First-principles data

When ScTeS (Cmcm, orthorhombic) is calculated with BLYP, the D(E) averaged from about 0.4 eV below to about 0.4 eV above E_F is 0.316 states/eV per atom.
When Be_B in Al6BAs7 (R3m, rhombohedral) (sublattice concentration 1/4) is calculated with DFT (PBEsol), the substitution energy is -1.13 eV.
We ran DFT (PBEsol) on Al_Co (next to 6 Co, 2 Ni and 4 Ru) in RuCo2Ni (Pmm2, orthorhombic) (sublattice concentration 1/16) and found that its substitution energy is -1.01 eV.
We ran hybrid DFT (HSE06) on the (11-20) facet of KYO2 (P6_3/mmc, hexagonal) (film thickness 3.4 Å) and found that its average nearest-neighbour interatomic distance is 2.207 Å, its extent of the slab's atomic coordinates along the surface normal is 2.220 Å and its min. internuclear distance is 2.093 Å.
When the (110) facet of Sc4Zr (I4/m, tetragonal) (film thickness 10.1 Å) is calculated with HISS, the computed bandgap energy is 0.00 eV.
When v_Ga⁰ (site 1 of 2) in ordered In0.25Ga0.5Al0.25P (P3m1, trigonal) (32-atom supercell, elemental reference states) is calculated with DFT (LDA) (remark: doubtful: it includes the strain energy of another functional's geometry), the E_form is 4.34 eV.
When PtSbAs (P2_1/c, monoclinic) is calculated with DFT (r2SCAN), the cell volume per atom is 21.2 Å³/atom.
When Ca3CuN2O (P4/mmm) is calculated with DFT (PBEsol), the cell volume per atom is 14.5 Å³/atom.